DFT results

Q: What does ωB97M-V//ωB97X-D3(BJ) give for gaseous P(NH2) (name: amidophosphorus)?
A: The P 3p weight in the excess-electron MO of the relaxed anion is 95 % and the √⟨r²⟩ of the excess-electron orbital at the anion's equilibrium structure is 1.8 Å.

Task: estimate the ωB97M-V//ωB97X-D3(BJ) result for gaseous PCl2(OtBu) (name: (tert-butoxy)dichlorophosphine).
Answer: P 3p weight in the excess-electron MO of the relaxed anion 70 %, Cl 3p weight in the excess-electron MO of the relaxed anion 18 %, O 2p weight in the excess-electron MO of the relaxed anion 6 % and √⟨r²⟩ of the excess-electron orbital at the anion's equilibrium structure 1.8 Å

Task: estimate the ωB97M-V//ωB97X-D3(BJ) result for gaseous Mo(PF3)5 (name: pentakis(trifluorophosphine)molybdenum).
Answer: P 3p weight in the excess-electron MO of the relaxed anion 37 %, Mo 4d weight in the excess-electron MO of the relaxed anion 32 %, F 2p weight in the excess-electron MO of the relaxed anion 8 %, Mo 5s weight in the excess-electron MO of the relaxed anion 5 %, P 3s weight in the excess-electron MO of the relaxed anion 5 % and fraction of the relaxed anion's excess-electron orbital outside the occupied free-atom shells 10 %

Q: What does ωB97M-V//ωB97X-D3(BJ) give for gaseous PH2Br (name: bromophosphine)?
A: The P 3p weight in the excess-electron MO of the relaxed anion is 65 %, the Br 4p weight in the excess-electron MO of the relaxed anion is 31 % and the √⟨r²⟩ of the excess-electron orbital at the anion's equilibrium structure is 2.2 Å.

Task: estimate the ωB97M-V//ωB97X-D3(BJ) result for gaseous PCl2(NEt2) (name: dichloro(diethylamino)phosphine).
Answer: P 3p weight in the excess-electron MO of the relaxed anion 69 %, Cl 3p weight in the excess-electron MO of the relaxed anion 14 %, N 2p weight in the excess-electron MO of the relaxed anion 12 % and √⟨r²⟩ of the excess-electron orbital at the anion's equilibrium structure 1.8 Å

Q: What does ωB97M-V//ωB97X-D3(BJ) give for gaseous RhH(PF3)4 (name: hydridotetrakis(trifluorophosphine)rhodium)?
A: The P 3p weight in the excess-electron MO of the relaxed anion is 34 %, the Rh 4d weight in the excess-electron MO of the relaxed anion is 19 %, the H 1s weight in the excess-electron MO of the relaxed anion is 15 %, the F 2p weight in the excess-electron MO of the relaxed anion is 12 %, the P 3s weight in the excess-electron MO of the relaxed anion is 10 % and the fraction of the relaxed anion's excess-electron orbital outside the occupied free-atom shells is 9 %.

Task: estimate the ωB97M-V//ωB97X-D3(BJ) result for gaseous PCl2(SH) (name: dichloro(sulfanyl)phosphine).
Answer: P 3p weight in the excess-electron MO of the relaxed anion 68 %, S 3p weight in the excess-electron MO of the relaxed anion 18 %, Cl 3p weight in the excess-electron MO of the relaxed anion 12 % and √⟨r²⟩ of the excess-electron orbital at the anion's equilibrium structure 1.9 Å